amorphous oxide of In and Zn in the atomic ratio 1:3, Zn atom (bonded to 4 O; 2.04 Å from the defect) at an O vacancy with one H 3.2 Å away (charge -1; as H on metal; the missing O was bonded to 4 Zn; the metals nearest to the vacant site are Zn at 1.5 Å, Zn at 1.6 Å, Zn at 2.0 Å, Zn at 2.7 Å and Zn at 3.2 Å) | HSE06 on r2SCAN geometries (remark: such values missed their lab check; a learned potential made the glass; it may ionize in a larger cell; metals trap two of the electrons, and in HSE06 such forms are almost never as stable as charge +1; the sign means little, as η is near 1) | quadrupole coupling C_Q of ⁶⁷Zn: 8.5 MHz
amorphous In-Zn oxide (In:Zn = 1:5), Zn atom (bonded to 4 O at 1.92 to 1.98 Å) (the higher in coupling of 2 such), defect-free, quenched sample 3 | r2SCAN meta-GGA (remark: such values missed their lab check; a learned potential made the glass) | quadrupole coupling C_Q of ⁶⁷Zn: 13.1 MHz | field-gradient asymmetry η: 0.84